Calculations on HfNbCS in P-6m2 with r2SCAN meta-GGA yield a bulk modulus of 194 GPa.
Calculations on MgLa2Zn in P4/mmm with DFT (PBEsol) yield a bulk modulus of 43 GPa.
With DFT (PBEsol), we obtain for Ti2Nb2C3N in R-3m a bulk modulus of 299 GPa.
With DFT (PBEsol), we obtain for NiAlNO in P4/nmm a bulk modulus of 194 GPa.
With MACE-MPA-0 (machine-learned potential), we obtain for Nb4Co5NiAl2 in Amm2 a bulk modulus of 196 GPa.
With rVV10, we obtain for IrNi3Se8 in P-3m1 a bulk modulus of 60 GPa.
With DFT (PBEsol), we obtain for Sc4Pt2Ag in R-3m a bulk modulus of 111 GPa.
With DFT (PBEsol), we obtain for PbN3Br in P2_1/m a bulk modulus of 45 GPa.
Calculations on Ag7AuAlGeSb in Cm with PET-OMAD-S (machine-learned potential) yield a bulk modulus of 100 GPa.
With r2SCAN meta-GGA, we obtain for PbSn3Se4 in Cmmm a bulk modulus of 52 GPa.
Calculations on La4Pd3Rh in Cm with r2SCAN meta-GGA yield a bulk modulus of 73 GPa.
With MACE-MPA-0 (machine-learned potential), we obtain for Ni4CoAu2In3 in Pm a bulk modulus of 93 GPa.
With DFT (PBEsol), we obtain for ordered Mg1.5Zn1.5PdAu2 in Imm2 a bulk modulus of 121 GPa.
Calculations on Ba3NiRu2Ir3Sb4As2 in C2 with PET-OMat-S (machine-learned potential) yield a bulk modulus of 63 GPa.
Calculations on ZrMoWO8 in P3m1 with PET-OMat-S+D3(BJ) (machine-learned potential) yield a bulk modulus of 34 GPa.
With MACE-MPA-0 (machine-learned potential), we obtain for HfTa3Mn8 in P3m1 a bulk modulus of 206 GPa.